First-principles data

Task: estimate the r2SCAN+rVV10 result for LiTl4Np3Te8 (R-3m).
Answer: ħω_p 1.47 eV, rms Fermi velocity ⟨v_F²⟩^(1/2) 2.41 ×10⁵ m/s, ρ·λ 60.7 ×10⁻¹⁶ Ω m², minimum unscreened plasma frequency 1.33 eV, maximum Drude plasma frequency 1.53 eV and electrical resistivity times electron mean free path (ρ·λ) for transport along the best axis 54.4 ×10⁻¹⁶ Ω m²

Task: estimate the DFT-r2SCAN result for TiMnAs (Pnma).
Answer: elastic stiffness C44 89.6 GPa, elastic stiffness C55 75.1 GPa and elastic stiffness C66 118 GPa

Q: What does DFT-r2SCAN give for Ce2HfZrN4 (P2/m)?
A: The formation enthalpy is -1.87 eV/atom.

Q: What does DFT-r2SCAN give for Mg2AuIn2 (I4/mmm) (remark: elastically unstable)?
A: The elastic stiffness C11 is 81.0 GPa, the elastic stiffness C12 is 37.0 GPa, the elastic stiffness C13 is 40.3 GPa, the elastic stiffness C33 is 71.5 GPa, the elastic stiffness C44 is -48.4 GPa and the elastic stiffness C66 is 28.5 GPa.

Task: estimate the DFT-r2SCAN result for ZrMn3Rh4 (Im-3m).
Answer: cell volume per atom 14.9 Å³ per atom

Q: What does DFT-r2SCAN give for chromium mononitride (CrN) (Immm)?
A: The electron mass parallel to the c-axis is 0.11 m₀, the effective electron mass in the a direction is 0.39 m₀ and the electron effective mass along the b axis is 0.45 m₀.

Q: What does DFT-r2SCAN give for SrMg2Ag9 (R-3m)?
A: The formation enthalpy is -0.12 eV/atom.

Q: What does DFT-r2SCAN give for FrAm2F8 (C2/m)?
A: The formation enthalpy is -3.67 eV/atom.

Q: What does r2SCAN with spin–orbit coupling give for C6H9IS3 (P-1)?
A: The r2SCAN gap with SOC is 2.76 eV.

Q: What does DFT-r2SCAN give for Dy3NiAlS7 (P63)?
A: The elastic stiffness C11 is 119 GPa, the elastic stiffness C12 is 37.2 GPa, the elastic stiffness C13 is 49.5 GPa, the elastic stiffness C33 is 118 GPa and the elastic stiffness C44 is 41.2 GPa.

Q: What does r2SCAN+rVV10 give for KHg2InS4 (I222)?
A: The effective electron mass in the a direction is 0.21 m₀, the electron effective mass along the b axis is 0.33 m₀ and the electron mass parallel to the c-axis is 0.50 m₀.

Task: estimate the DFT-r2SCAN result for MgHfIrPt (I-4m2).
Answer: ħω_p 5.25 eV, rms Fermi velocity ⟨v_F²⟩^(1/2) 8.75 ×10⁵ m/s, ρ·λ 15.8 ×10⁻¹⁶ Ω m², minimum unscreened plasma frequency 2.18 eV, maximum Drude plasma frequency 8.56 eV and electrical resistivity times electron mean free path (ρ·λ) for transport along the best axis 6.07 ×10⁻¹⁶ Ω m²

Task: estimate the r2SCAN+rVV10 result for NaLi2BiBr6 (R3).
Answer: ΔE_hull 13 meV/atom, cohesive energy per atom 2.95 eV/atom, density 4.40 g/cc and formation energy per atom including spin-orbit coupling -1.330 eV/atom

Task: estimate the DFT-r2SCAN result for CoRhSb6 (C2/m).
Answer: ΔE_hull 5 meV/atom, cohesive energy per atom 3.47 eV/atom, density 7.64 g/cc and formation energy per atom including spin-orbit coupling -0.283 eV/atom

Task: estimate the DFT-r2SCAN result for the 119Sn Mössbauer spectrum of La6AgSn (I4/mmm).
Answer: δIS (Sn, rel. to CaSnO3 or SnO2) 1.89 mm/s, ΔEQ(Sn) 0.13 mm/s, electric field gradient Vzz at Sn -1.54 ×10²¹ V/m² and asymmetry parameter of the electric field gradient at Sn 0.00

Task: estimate the r2SCAN with spin–orbit coupling result for C26H22N4O4 (P-1).
Answer: SOC-induced valence-band spin splitting 0.00 meV, spin-splitting coefficient αVB 0.00 eV Å, spin splitting ΔCB 0.00 meV and conduction-band spin-splitting constant α 0.00 eV Å

Q: What does DFT-r2SCAN give for NiZrSe2 (P2/m)?
A: The Ni 3d electron count per atom (filled states) is 8.9, the barycentre of the filled part of the Ni 3d band referenced to the Fermi energy is -1.87 eV, the Zr 4d electron count per atom (filled states) is 3.0, the barycentre of the filled part of the Zr 4d band referenced to the Fermi energy is -3.63 eV, the Se 4p electron count per atom (filled states) is 4.5 and the barycentre of the filled part of the Se 4p band referenced to the Fermi energy is -4.72 eV.

Q: What does DFT-r2SCAN give for γ-lithium iodate?
A: The electric field gradient Vzz at Li is 0.069 ×10²¹ V/m², the asymmetry parameter of the electric field gradient at Li is 0.65, the magnitude of CQ(Li) is 0.067 MHz, the Li NQR frequency ν_NQR (highest line) is 0.036 MHz, the electric field gradient Vzz at I is -53.3 ×10²¹ V/m² and the asymmetry parameter of the electric field gradient at I is 0.06.

Q: What does r2SCAN+U give for NiCoPuO6 (P-31c)?
A: The spontaneous magnetization is 0.36 T.

Task: estimate the r2SCAN+rVV10 result for PuHCl2 (R3m).
Answer: magnitude of the spin contribution to the plutonium magnetic moment in the presence of SOC 4.09 Bohr magnetons and net spin moment with SOC 4.84 μB per formula unit

Task: estimate the DFT-r2SCAN result for YCu8Al4 (I4/mmm).
Answer: color coordinate L* 81, a* value 4, b* value 8 and chroma in the CIE L*a*b* colour space 9

Task: estimate the r2SCAN+U result for cubic perovskite rubidium nickel fluoride.
Answer: electric field gradient Vzz at Rb 0.00 ×10²¹ V/m², electric field gradient Vzz at Ni 0.00 ×10²¹ V/m², electric field gradient Vzz at F 11.5 ×10²¹ V/m² and asymmetry parameter of the electric field gradient at F 0.00

Task: estimate the DFT-r2SCAN result for La4Ir3Ga (Pmm2).
Answer: average Bader charge of La 1.37 e, average Bader charge of Ir -1.61 e and average Bader charge of Ga -0.64 e

Task: estimate the r2SCAN+rVV10 result for Ni2SnSe3 (R-3m).
Answer: Ni 3d PDOS at EF (states/eV/Ni atom) 0.46, Sn 5s PDOS at EF (states/eV/Sn atom) 0.037, Sn 5p PDOS at EF (states/eV/Sn atom) 0.50 and Se 4p PDOS at EF (states/eV/Se atom) 0.29